Q: What does DFT-PBEsol give for CoNi$_2$Al$_3$ (P4/mmm, #123)?
A: The density of states within about 0.2 eV of the Fermi energy is 0.487 states/eV per atom.

Task: estimate the DFT (LDA) result for Cd2ZrHfO6 (P4/mmm) (on the lattice of Cd2ZrTiO6) (remark: doubtful).
Answer: density of states within about 0.2 eV of the Fermi energy 0.057 states/eV per atom

Q: What does DFT (LDA) give for MoReTe$_4$ (P$\bar{6}$m2, #187) (external pressure of 1.5 GPa)?
A: The net magnetic moment μ is 0.00 μB per atom.

Q: What does MACE-MPA-0 (machine-learned potential) give for Zr$_2$CN (P3m1, #156)?
A: The formation energy is -1.35 eV atom⁻¹.

Task: estimate the PET-OMat-S (machine-learned potential) result for Co3PdMn2 (P3m1).
Answer: volume per atom 11.9 Å3/atom

Task: estimate the MACE-MPA-0 (machine-learned potential) result for Lu$_2$CoIn$_3$ (P6$_3$/mmc, #194) (under uniaxial strain of -1.2% in the [0001] direction).
Answer: volume per atom 21.5 Å3/atom

Task: estimate the DFT-r2SCAN result for LaLuAl2O6 (I-42m).
Answer: volume per atom 10.4 Å3/atom

Q: What does DFT-r2SCAN give for ordered Sn$_{0.25}$Ge$_{0.25}$Si$_{0.5}$O$_2$ (P3, #143)?
A: The a-axis length is 5.191 Å, the lattice parameter c is 9.152 Å, the ρ is 2.919 g/cc, the mean nearest-neighbour (NN) spacing is 1.648 Å, the shortest center-to-vertex distance in the Ge coordination polyhedron is 1.719 Å and the longest center-to-vertex distance in the Ge coordination polyhedron is 1.734 Å.

Task: estimate the DFT (LDA) result for Mg3Cd4HgTe8 (Pm).
Answer: ρ 5.491 g/cc, mean nearest-neighbour (NN) spacing 2.769 Å, a-axis length 7.825 Å, unit-cell edge length b 4.543 Å, lattice parameter c 14.84 Å and ∠(a, c) of the conventional cell 90.00 °

Task: estimate the PBE+U result for EuIr2Ga2 (P4/nmm).
Answer: net magnetic moment μ 0.00 μB per atom

Q: What does PET-MAD-S 1.6 (machine-learned potential) give for Ti$_3$Mo$_5$N$_8$ (Pmm2, #25) (under uniaxial strain of +1.5% in the [001] direction)?
A: The volume per atom is 10.0 Å3/atom.

Q: What does DFT-r2SCAN give for GaAl2B2As5 (Imm2) (-2% uniaxial strain along [100])?
A: The volume per atom is 18.7 Å3/atom.